Formula & Symmetry & Case & Theory & Remark & Result \\
\hline
H2 adsorbed on I-precovered (2.9 nm⁻²) Al-terminated Al3Ta(110) & - & A = 1.4 nm² & r2SCAN+rVV10//rev-vdW-DF2 & the same calculation in rev-vdW-DF2 missed its lab check on clean surfaces & Ead (negative = bound) -0.05 eV; change in adsorption energy relative to the clean surface (positive = weaker binding) 0.00 eV \\
hydroxylated (001) surface of monoclinic HfO2 with 7.6 bridging OH groups per nm² & - & band of the bend of OH bonded to two Hf (mixed with the antisymmetric Hf-O stretch of OH bonded to two Hf; the 5th highest in wavenumber of 5 such; one mode per cell) at the reacting site before the step O-H* + HfCl4 → O-HfCl3* + HCl, simulation cell of 1.1 nm² & GGA-PBEsol & such values missed their lab check in r2SCAN+rVV10; less sure, as it couples to atoms that were held & harmonic vibrational frequency 409 1/cm \\
Y2O3(111) (bixbyite, hydroxylated, bridging OH: 3.1 nm⁻²) & - & C atom (in C5H7O2; bonded to 3 H and C; one of 2 alike) of reacted acetylacetone (enol) (split into C5H7O2 (on Y) and H (on O)), surface coverage 0.52 nm⁻² & PBEsol ΔSCF on r2SCAN+rVV10 geometries & its lab check passed, but had no case like this; other products may be lower & EB(C 1s) (adsorbate-free surface E_vac = 0, calibrated to one experimental line) 289.48 eV \\
antipolar orthorhombic (Pbca) Hf0.5Zr0.5O2 doped with 6.25 cat.% Ca, charge-compensated by oxygen vacancies on 3.12% of the O sites & - & polar-phase (111) in-plane lattice, ε∥ = +2%, this phase in its lowest-energy epitaxial orientation, single quasirandom Hf15Zr15Ca2O62 supercell & HSE06 on r2SCAN+rVV10 geometries & not checked against measurements & energy relative to the polar orthorhombic Pca2_1 film -4.1 meV per formula unit \\
borosilicate glass with an atomic ratio B:Si = 4:15 (modeled as Si30B8O72) & - & one triplet O2 molecule, energetically preferred site in one glass model, centered 3.15 Å from the nearest atom of the unperturbed network, closest approach O–O at 3.07 Å & r2SCAN on r2SCAN+rVV10 geometries & not checked against measurements; the glass is a bond-switching model; the search can miss sites where the gas takes an electron or reacts & gas insertion energy E_ins (w.r.t. the free gas, negative for binding) -0.11 eV \\
reaction MoCp(CO)2(NO)(g) + 8/3 O3(g) → Mo(s) + 4 CO2(g) + 3 CO(g) + 5/2 H2(g) + 1/2 N2(g) & - & - & RPBE//rev-vdW-DF2 & this method missed its lab check, putting depositions too far uphill & electronic energy of reaction -18.29 eV; Gibbs free energy change at 200 °C for gaseous reactants and products each at 1 bar -22.86 eV; Gibbs free energy change at 300 °C for gaseous reactants and products each at 1 bar -23.70 eV; Gibbs free energy change at 400 °C for gaseous reactants and products each at 1 bar -24.55 eV \\
single W adatom on Cu(111) with Zr in a quarter of its top layer & - & - & transition-state theory on r2SCAN+rVV10 & not checked against measurements; the adatom is metastable, as it's lower once it enters or rearranges the surface; the added element's arrangement is assumed; only a scale, as the barrier is under 3 kT & adatom hop rate per path along the easy diffusion direction at 25 °C 6.1e+10 s⁻¹; adatom hop rate per path along the easy diffusion direction at 100 °C 1.1e+11 s⁻¹; adatom hop rate per path along the easy diffusion direction at 250 °C 2.2e+11 s⁻¹; adatom hop rate per path along the easy diffusion direction at 400 °C 3.2e+11 s⁻¹ \\
the gas-phase dissociation BMe2(acac)⁻ → BMe(acac) + CH3⁻ & - & acac: acetylacetonato & ωB97M-V//ωB97X-D3(BJ) & not checked against measurements & dissociation energy D_0 2.80 eV \\
HfSiO4 & I4_1/amd & Pt interstitial, under the most favourable growth conditions for the dopant, Δμ_Pt = 0 eV relative to the elemental phase & r2SCAN with HSE06 band edges & a lower state may be missing; not checked against measurements & charge-state -4 formation energy (EF at the VB maximum) 29.74 eV; ΔHf (EF = E_VBM + Eg/2) 6.59 eV \\
reaction Cl2* → 2 Cl* on Si-terminated C49-TiSi2(021) (axes a < c < b) & - & - & rev-vdW-DF2 & this method missed its lab check; no saddle, as the path falls straight to the products; a reactant or product has no intact minimum & peak energy of the proposed reaction pathway with respect to the gaseous reactant -0.23 eV \\
BN & F-43m & boron recoil atom, primary knock-on atom with 4 bonds to N, initial kinetic energy 117 eV, directed along [-1 1 0.2], 43° from head-on with a bonded neighbor, aimed 0.3 Å wide of the B atom 2.5 Å ahead, one 184-atom simulation at 0 K & HSE06 on r2SCAN geometries & not checked against measurements & maximum potential energy along the trajectory relative to the perfect crystal 86.85 eV \\
wurtzite GaN & - & complex of Sc incorporated on the Ga sublattice and a N interstitial, charge +1, spin 1, about Cs symmetry, nucleus: Ga with 4 N at 1.95 to 1.96 Å, 3.62 Å from the atom with the most spin & PBEsol on HSE06 geometries & - & ⁶⁹Ga nuclear quadrupole coupling eQV_zz/h 1.63 MHz; spin-up minus spin-down electron count in the atom's Voronoi cell 0.001 electrons \\
aqueous half-reaction [Cu(C7H4O3)(H2O)4] + e⁻ ⇌ [Cu(C7H5O3)(OH)]⁻ + 3 H2O & - & ligand, in any protonation state: salicylate & ωB97M-V/C-PCM//B3LYP-D4 with no outer waters and a literature proton hydration energy & the same calculation in ωB97M-V/SMD missed its lab check & standard reduction potential vs. SHE 0.34 V \\
quartz (SiO2) & P3_221 & complex of Al incorporated on the Si sublattice and As incorporated on the Si sublattice, total magnetization (μB): 0 for q = 0, 1 for q = -1 & r2SCAN meta-GGA & one charge is never the lowest (negative U); such values missed their lab check & E(q = 0, Req of q = -1) − E(q = 0, Req of q = 0) 2.66 eV; HR factor, q = 0, starting at the q = -1 geometry 75; effective vibrational energy ħΩ of the charge 0 state along the 0/-1 configuration coordinate 32 meV; effective vibrational energy ħΩ of the charge -1 state along the 0/-1 configuration coordinate 36 meV; PL FWHM (0 K, hole capture, initial charge -1) 0.69 eV \\
amorphous gallium zinc oxide with an atomic Ga:Zn ratio of 1:5 & - & Zn atom (bonded to 4 O; 3.49 Å from the defect) at an O vacancy holding two H (charge 0; as two H on metals; the missing O was bonded to 1 Ga and 3 Zn; nearest metals Zn at 1.6 Å, Ga at 2.0 Å, Zn at 2.2 Å, Zn at 2.3 Å and Ga at 3.3 Å) & HSE06 on r2SCAN geometries & such values missed their lab check; a learned potential made the glass & ⁶⁷Zn quadrupolar coupling constant C_Q 21.2 MHz \\
(111)-oriented silicon in which every top surface atom carries one H atom & - & etch step (*Si)SiBr3 + H(g) → *Si• + SiHBr3(g) (H• breaking the last Si-Si back bond), in-plane cell area of 1.15 nm² & rev-vdW-DF2//r2SCAN+rVV10 & not checked against measurements & ΔE (separated reactants → separated products) -0.79 eV; energy of reaction from infinitely separated reactants to surface-bound products prior to desorption -1.16 eV; desorption energy E_des of the volatile product 0.37 eV \\
amorphous In-Ga oxide (In:Ga = 1:5) & - & Ga atom (bonded to 4 O; 3.87 Å from the defect) at interstitial H (charge -1; as H on metal; nearest metals Ga at 1.5 Å, In at 2.5 Å, Ga at 2.8 Å, Ga at 2.9 Å and Ga at 3.2 Å) & HSE06 on r2SCAN geometries & such values missed their lab check; a learned potential made the glass; usually not the lowest form at this charge & ⁷¹Ga quadrupole coupling constant (C_Q) -25.4 MHz \\
Ta-doped Zn2SnO4 (P4122), 12.5% Ta_Sn, 1.5×10²¹ cm⁻³ & - & regularly spaced neutral dopants, constrained to the pristine r2SCAN cell, no SO coupling & LAK on r2SCAN geometries & not checked against measurements & shift of the valence band maximum on doping, referenced to the host atomic cores -0.075 eV; unfolded spectral weight of the valence band maximum 97 %; percentage contribution of tantalum to the valence band maximum (VBM) 0.1 %; dopant-induced CB edge shift (host-core reference) 0.080 eV; conduction-band-edge spectral weight after doping 97 %; Ta contribution to the conduction band minimum 1.0 % \\
single tantalum atom on the (100) face of aluminum & - & - & GGA-PBEsol & the same calculation in r2SCAN+rVV10 missed its lab check on barriers; the adatom is metastable, as it's lower once it enters or rearranges the surface & exchange diffusion barrier with a surface atom 0.099 eV \\
Nb & Im-3m & migration of the B interstitial & r2SCAN meta-GGA & this method missed its lab check on diffusivities & migration barrier for 3D diffusion without ZPE correction 0.86 eV; zero-point-corrected energy barrier to three-dimensional migration 0.83 eV \\
HfZrO4 & P21 & Pb on Hf's site, an ordered alloy & G0W0 from r2SCAN + r2SCAN relaxation energies & spin-orbit coupling matters here, and is left out; the host's gap may be too narrow; not converged with the cell's size; not checked against measurements & (−2/0) level relative to the valence band maximum 2.95 eV \\
the aqueous cleavage of the Si-Ge bond of SiH2(OH)-GeH3 (a cluster model of SiGe) by water (helped by H3PO4) & - & 3 further explicit waters, etchant at 1 mol/L, an alternative to the lowest path found, associative path & r2SCAN-D4/SMD//B3LYP-D4 & this method missed its lab check; ωB97M-V's barriers for Ge and SiGe are far above those from measured etch rates & free energy of activation ΔG_act (25 °C, max. rise from reactants or any prior minimum) 96.3 kJ/mol \\
(2×1) phase of H-covered Ge(001) & - & reaction Si2H6(g) + H* → Si2H5* + H2(g) (exchange with a surface group; the molecule's Si atom gives one of its own H atoms to the leaving group, and takes the surface's) at a surface Ge atom, surface supercell of 2.56 nm² & transition-state theory on rev-vdW-DF2//r2SCAN+rVV10 & not checked against measurements & lg(r/s⁻¹) per free surface site, gas → TS, 1 Torr, 300 °C -12.0; lg(r/s⁻¹) per free surface site, gas → TS, 1 Torr, 400 °C -9.6; lg(r/s⁻¹) per free surface site, gas → TS, 1 Torr, 500 °C -7.9; log10 of the surface reaction rate constant in s⁻¹, starting from the adsorbed state, at 300 °C -3.9; log10 of the surface reaction rate constant in s⁻¹, starting from the adsorbed state, at 400 °C -1.3; log10 of the surface reaction rate constant in s⁻¹, starting from the adsorbed state, at 500 °C 0.7 \\
magnesium and silicon co-doped AlN, hexagonal BN-like polymorph with planarity enforced, 8.33% and 8.33% of cation sites respectively & - & film constrained in plane to the (0001) net of the wurtzite phase, equibiaxial strain -2%, alloy modeled by one Al40Mg4Si4N48 SQS & r2SCAN meta-GGA & not checked against measurements & energy relative to the wz film 583.1 meV per formula unit \\